| Formula | Symmetry | System | Theory | Remark | Result |
|---|---|---|---|---|---|
| SrRhBi | No. 11 | - | TM | - | density of states within about 0.2 eV of the Fermi level 0.498 states/eV per atom |
| Ag₂AlGaTe₄ | No. 7 | - | SCAN+rVV10 | - | calculated band gap 0.00 eV |
| Ca2Pd9Bi | P4/mmm | Pt substituting for Pd (site 1 of 4), 1 in 18 | WC | - | density of states within about 0.4 eV of the Fermi level 0.673 states/eV per atom |
| GeSi₇ | No. 160 | neutral Ge vacancy (site 1 of 2), in the germanium-rich limit, using a cell of 48 atoms | DFT (PBEsol) | - | formation energy 3.10 eV |
| Hg₃S₂Se | No. 36 | (010) face, 7.3 Å thick | DFT (PBEsol) | - | surface energy 0.19 J/m² |
| Ti2In2N | R-3m | - | DFT (r2SCAN) | - | density of states within about 0.2 eV of the Fermi level 0.534 states/eV per atom |
| α-cobalt | No. 194 | Na substitutional, substituted fraction x = 1/36 | SevenNet-l3i5 (machine-learned potential) | - | substitution energy 1.69 eV |
| Al₆PAs₃Sb₂ | No. 156 | neutral Al vacancy (site 6 of 6), 48-atom supercell, elemental reference states | r²SCAN+rVV10 | doubtful: it includes the strain energy of another functional's geometry | formation energy 2.35 eV |
| ZrTaAg | No. 129 | (100) face, 8.5 Å thick | r²SCAN+rVV10 | doubtful: it includes the strain energy of another functional's geometry | surface energy 2.20 J/m² |
| CdIn2S2Se2 | C2 | neutral In vacancy (site 1 of 2), 35-atom cell, from the pure elements | SevenNet-0 (machine-learned potential) | - | formation energy 3.86 eV |
| LiH₂AsOF₆ | No. 74 | - | DD-RSH-CAM | - | calculated widest gap near the Fermi level 12.16 eV; calculated gap between filled and empty levels 12.16 eV |
| W4Mo2C3 | Cm | (010) surface, 13.5 Å film | hybrid DFT (HSE06) | - | density of states within about 0.2 eV of the Fermi level 0.498 states/eV per atom |
| BaZn₂Al | No. 160 | (112̄0) face, 8.7 Å thick | hybrid DFT (HSE06) | doubtful: it includes the strain energy of another functional's geometry | surface energy 0.59 J/m² |
| CaNi3CuB | P6/mmm | Au substituting for Cu, 1 in 6 | DFT (PBEsol) | - | substitution energy -0.54 eV |
| Mn₄CoNi₃ | No. 42 | - | hybrid DFT (HSE06) | not the ground state; doubtful | volume 10.1 Å³ per atom |
| BiSbTe₃ | No. 160 | Pb on the Bi site, doped with 14.3% lead | r²SCAN+D3(BJ) | - | lattice constant a 4.331 Å; lattice constant c 31.24 Å; mean distance from the doped site to its 6 nearest neighbours 3.211 Å; change in volume per atom 0.006 % |
| Ba₄SrCaO₆ | No. 12 | - | DFT (r2SCAN) | doubtful | hole mass (harmonic mean over directions) 0.966 m_e |
| SrMgGe₃ | No. 63 | (001) face, 8.1 Å thick | MGGAC | - | density of states within about 0.2 eV of the Fermi level 0.388 states/eV per atom |
| Ca₅Zn₄Ge | No. 123 | (110) face, 5.1 Å thick | hybrid DFT (HSE06) | - | work function 2.76 eV |
| Sc5As2Se2 | Cmce | V substituting for Sc (next to 4 As and 2 Se), 1 in 20 | rev-vdW-DF2 | - | density of states within about 0.4 eV of the Fermi level 0.750 states/eV per atom |
| Cs₂BaCd₂O₄ | No. 12 | (010) face, 4.0 Å thick | DFT (r2SCAN) | - | electron affinity 1.08 eV |
| Zr₂Pt₂Te₃Se₅ | No. 6 | - | r²SCAN+rVV10 | - | mean distance from Te to its 3 nearest neighbours 2.727 Å |
| 1T-TiS2 | P-3m1 | sheet, 3 layers | r²SCAN+D3(BJ) | - | cleavage energy 0.44 J/m² |
| YScIn₂N₄ | No. 11 | Zr on the Y site, substituted fraction x = 1/4 | hybrid DFT (HSE06) | - | calculated widest gap near the Fermi level 2.063 eV; calculated gap between filled and empty levels 0.000 eV |
| AuCrTe₂ | No. 166 | - | HSE12s | - | magnetic moment 0.75 μB per atom |
| SnGePbSi₅ | No. 8 | - | WC | - | calculated band gap 0.00 eV |
| K₄AuCuAsP | No. 8 | - | DFT (PBEsol) | - | bulk modulus 25 GPa |
| Ag3Cu | P4/nmm | - | DFT (r2SCAN) | - | lattice constant a 2.882 Å; lattice constant c 15.23 Å |
| NiAgCu₂In₂ | No. 156 | (112̄0) face, 8.8 Å thick | hybrid DFT (HSE06) | - | calculated band gap 0.00 eV |
| AuZn₂Ga | No. 123 | (110) face, 7.4 Å thick | HSE12 | - | calculated band gap 0.00 eV |
| RuFeCoGa | F-43m | - | optPBE-vdW | - | bulk modulus 192 GPa |
| CuAgCd4Ga2Se8 | Pm | - | DFT (PBEsol) | doubtful: the gap is so narrow that the bands may be inverted | hole mass (harmonic mean over directions) 0.117 m_e |